Computed values

DFT-PBEsol predicts that the rhombohedral RhCo(10-10) surface (R-3m) (4.5 Å film) has an average nearest-neighbor distance of 2.421 Å, a film thickness t from the outermost nuclear positions of 3.416 Å and a separation of the closest pair of atoms of 2.377 Å.
DFT (r2SCAN) gives the monoclinic TiIrSi2(001) surface (P21/m) (18.1 Å film) an average nearest-neighbor distance of 2.422 Å, a film thickness t from the outermost nuclear positions of 17.40 Å and a separation of the closest pair of atoms of 2.366 Å.
DFT-PBE predicts that the orthorhombic Al2SeS(100) surface (Pmn21) (9.4 Å film) has an average nearest-neighbor distance of 2.309 Å, a film thickness t from the outermost nuclear positions of 8.121 Å and a separation of the closest pair of atoms of 2.171 Å.
DFT-PBE gives the rhombohedral VNbC2(10-10) surface (R-3m) (3.5 Å film) an average nearest-neighbor distance of 2.037 Å, a film thickness t from the outermost nuclear positions of 2.218 Å and a separation of the closest pair of atoms of 1.989 Å.
DFT (r2SCAN) gives the Y2C electride(11-20) surface (5.3 Å film) an average nearest-neighbor distance of 2.312 Å, a film thickness t from the outermost nuclear positions of 3.606 Å and a separation of the closest pair of atoms of 2.273 Å.
DFT-PBE gives the rhombohedral PdPtTe2(11-20) surface (R3m) (8.0 Å film) an average nearest-neighbor distance of 2.613 Å, a film thickness t from the outermost nuclear positions of 6.377 Å and a separation of the closest pair of atoms of 2.594 Å.
r²SCAN+D3(BJ) predicts that a sheet of monoclinic NbMoS4 (Cm) (1 layer) has an average nearest-neighbor distance of 2.422 Å, a thickness t measured between outermost atomic centres of 3.110 Å, a lattice constant a of 3.271 Å and a lattice parameter b of 5.671 Å.
DFT-PBEsol gives the B1 ScN(001) surface (13.4 Å film) an average nearest-neighbor distance of 2.195 Å, a film thickness t from the outermost nuclear positions of 11.08 Å and a separation of the closest pair of atoms of 2.165 Å.